Simulation summary

According to r2SCAN, tetragonal Co₂Pd₂Be [I4/mmm] has a density of 9.52 g cm⁻³, an energy above the lowest-energy combination of other phases of 284 meV/atom, a cohesive energy per atom of 4.30 eV atom⁻¹ and a N(E_F) of 0.61 per eV per atom.
At the r2SCAN+rVV10 level, RbLiPtTe2 [P21/m] shows a density of 6.09 g cm⁻³, an energy above the lowest-energy combination of other phases of 77 meV/atom and a cohesive energy per atom of 3.55 eV atom⁻¹.
When SiSBr2 (phase not stated) is measured, the density is 2.945 g/cm³ (orthorhombic, X-ray density). According to r2SCAN+D4, SiSBr2 [P21/c] has a density of 3.01 g cm⁻³ and an energy above the lowest-energy combination of other phases of 7 meV/atom.
According to r2SCAN+U, SrFe2O4 [R-3m] has a density of 4.70 g cm⁻³ and an energy above the lowest-energy combination of other phases of 102 meV/atom.
In the lab, Rb2TiF6 (P-3m1) shows a density of 3.6 g/cm³. According to r2SCAN, Rb2TiF6 [P63mc] has a density of 3.69 g cm⁻³, an energy above the lowest-energy combination of other phases of 8 meV/atom and a cohesive energy per atom of 4.80 eV atom⁻¹.
At the r2SCAN level, tetragonal LiRh₂Si₂ [P4/mbm] shows a density of 6.68 g cm⁻³, an energy above the lowest-energy combination of other phases of 2 meV/atom, a cohesive energy per atom of 5.14 eV atom⁻¹ and a N(E_F) of 0.21 per eV per atom.
When LiTaO3 (trigonal, R3c) is measured, the density is 7.45 g/cm³ (single crystal, 298 K). According to r2SCAN, orthorhombic lithium tantalate [Pnna] has a density of 7.08 g cm⁻³, an energy above the lowest-energy combination of other phases of 36 meV/atom and a cohesive energy per atom of 6.52 eV atom⁻¹.
At the r2SCAN+rVV10 level, monoclinic CsAuCl₃ [C2/m] shows a density of 4.77 g cm⁻³, an energy above the lowest-energy combination of other phases of 49 meV/atom and a cohesive energy per atom of 2.98 eV atom⁻¹.
According to PBE, tetragonal Ti₂AlSi [I4/mmm] has a density of 4.13 g cm⁻³, an energy above the lowest-energy combination of other phases of 153 meV/atom, a cohesive energy per atom of 5.13 eV atom⁻¹ and a N(E_F) of 0.70 per eV per atom.
At the r2SCAN+U+rVV10 level, monoclinic Fe₂OBr₄ [C2/m] shows a density of 3.77 g cm⁻³.
At the r2SCAN+U level, trigonal BaNi₂O₆ [P-31m] shows a density of 4.93 g cm⁻³, an energy above the lowest-energy combination of other phases of 292 meV/atom and a N(E_F) of 0.52 per eV per atom.
At the PBE level, KLaTiO4 [P4/nmm] shows a density of 4.73 g cm⁻³, an energy above the lowest-energy combination of other phases of 4 meV/atom and a cohesive energy per atom of 6.25 eV atom⁻¹.
According to r2SCAN+D4, monoclinic (SBr₂)(POBr₃) [P2₁/m] has a density of 3.15 g cm⁻³ and an energy above the lowest-energy combination of other phases of 75 meV/atom.
According to r2SCAN+rVV10, trigonal CsPt₂IrSe₆ [P-31m] has a density of 6.55 g cm⁻³, an energy above the lowest-energy combination of other phases of -4 meV/atom and a cohesive energy per atom of 4.29 eV atom⁻¹.
At the PBE level, cubic FeCo₃ [Pm-3m] shows a density of 8.68 g cm⁻³, an energy above the lowest-energy combination of other phases of 45 meV/atom, a cohesive energy per atom of 4.98 eV atom⁻¹ and a N(E_F) of 0.97 per eV per atom.
At the r2SCAN+U level, Mn2MoO5 [C2/m] shows a density of 3.87 g cm⁻³ and an energy above the lowest-energy combination of other phases of 52 meV/atom.
According to PBE, monoclinic Sc₂Hf₅O₁₃ [Cm] has a density of 6.96 g cm⁻³ and a cohesive energy per atom of 7.48 eV atom⁻¹.
At the r2SCAN level, Mn2As2O7 [C2/m] shows a density of 4.45 g cm⁻³, an energy above the lowest-energy combination of other phases of 30 meV/atom and a cohesive energy per atom of 4.56 eV atom⁻¹.
At the r2SCAN+U level, NaFe(AsO4)F [C2/c] shows a density of 4.05 g cm⁻³ and an energy above the lowest-energy combination of other phases of -41 meV/atom.
Experiment gives Rb3Mn2Cl7 (I4/mmm) a density of 3.06 g/cm³ (Sr3Ti2O7 type, X-ray density). At the r2SCAN+U+rVV10 level, tetragonal Rb₃Mn₂Cl₇ [I4/mmm] shows a density of 3.10 g cm⁻³ and an energy above the lowest-energy combination of other phases of -1 meV/atom.
At the r2SCAN level, hexagonal Ti₆Sn₅ shows a density of 6.90 g cm⁻³, an energy above the lowest-energy combination of other phases of -13 meV/atom, a cohesive energy per atom of 4.43 eV atom⁻¹ and a N(E_F) of 0.65 per eV per atom.
At the r2SCAN+rVV10 level, orthorhombic Ni₃UO₆ [Cmc2₁] shows a density of 7.54 g cm⁻³ and a cohesive energy per atom of 5.76 eV atom⁻¹.
At the PBE level, monoclinic Li₅CuBeO₃(O₂)₄ [Cm] shows a density of 2.80 g cm⁻³, an energy above the lowest-energy combination of other phases of 71 meV/atom, a cohesive energy per atom of 3.88 eV atom⁻¹ and a N(E_F) of 0.28 per eV per atom.
According to r2SCAN+U+rVV10, rhombohedral tungsten(III) chloride [R-3] has a density of 5.03 g cm⁻³.
In the lab, Al2Te3 (hexagonal) shows a density of 4.5 g/cm³ (298 K). In the lab, Al2Te3 (phase not stated) shows a cohesive energy of 3.36 eV per atom (heats of formation). At the r2SCAN level, monoclinic aluminum telluride [Cc] shows a density of 4.43 g cm⁻³ and a cohesive energy per atom of 3.35 eV atom⁻¹.
According to r2SCAN, BaFeON [Cmce] has a density of 5.69 g cm⁻³, an energy above the lowest-energy combination of other phases of 54 meV/atom and a cohesive energy per atom of 4.98 eV atom⁻¹.
According to r2SCAN, Cs2CaVF6 [Fm-3m] has a density of 4.63 g cm⁻³, an energy above the lowest-energy combination of other phases of -9 meV/atom and a cohesive energy per atom of 4.75 eV atom⁻¹.
According to r2SCAN, trigonal BaMgO₂ [P3₁21] has a density of 4.74 g cm⁻³, an energy above the lowest-energy combination of other phases of 55 meV/atom and a cohesive energy per atom of 5.17 eV atom⁻¹.
At the rev-vdW-DF2 level, orthorhombic lead bromide iodide [Pnma] shows a density of 6.78 g cm⁻³ and an energy above the lowest-energy combination of other phases of 2 meV/atom.
At the r2SCAN level, monoclinic LaY₃Be₂O₈ [P2₁] shows a density of 5.74 g cm⁻³, an energy above the lowest-energy combination of other phases of 56 meV/atom and a cohesive energy per atom of 6.86 eV atom⁻¹.
According to r2SCAN, trigonal ScAl(BO₃)₂ [P312] has a density of 3.47 g cm⁻³, an energy above the lowest-energy combination of other phases of 84 meV/atom and a cohesive energy per atom of 6.74 eV atom⁻¹.
Experimentally, Hg2GeSe4 (I-4) has a density of 7.241 g/cm³ (low-temperature tetragonal, 150 K, calculated from lattice parameters, X-ray). At the r2SCAN level, tetragonal Hg₂GeSe₄ [I-4] shows a density of 6.89 g cm⁻³, an energy above the lowest-energy combination of other phases of -9 meV/atom and a cohesive energy per atom of 2.43 eV atom⁻¹.